DFT results

Ba2Bi2O5 [P21/c], +2.4% biaxial strain in the (001) plane, other dimensions held
functional: DFT (r2SCAN)
hole conductivity effective mass (directional harmonic mean): 1.569 m_0
E(ε) − E(0): 8.825 meV atom⁻¹
half-trace of the in-plane stress tensor (compression negative): 3.284 GPa